First-principles data

Formula; Space group; System; Theory; Remark; E_vac − E_CBM (semilocal DFT) [eV]; VBM depth below vacuum (semi-local functional) [eV]
strontium metaniobate(311) slab; Fm-3m, No. 225; -; r2SCAN+rVV10; the crystal distorts in a learned potential; 4.96; 6.89
LiLuS2(0001) slab; R-3m, No. 166; -; r2SCAN+rVV10; -; 2.28; 4.60
thorium orthogermanate(100) slab; I41/amd, No. 141; -; r2SCAN meta-GGA; -; 2.85; 7.57
orthorhombic CaHfO3; Pnma; (010) surface; r2SCAN+rVV10; "from the mean of two faces 1.5 eV apart; about 1.2 eV more on a face of like energy"; 0.64; 5.68
Mg2Si2As3P(11-1) slab; C2, No. 5; -; r2SCAN+rVV10; -; 3.96; 5.41
magnesium orthogermanate(100) slab; Fd-3m, No. 227; -; r2SCAN meta-GGA; -; 5.04; 9.17
NiVF6(01-12) slab; R-3, No. 148; -; r2SCAN+rVV10; about 0.6 eV more on a face of like energy; 6.39; 7.22
ZnZrNb2O8(101) slab; P2, No. 3; -; r2SCAN+rVV10; a learned potential puts a cut that couldn't be used 0.21 J/m² lower; 3.97; 7.72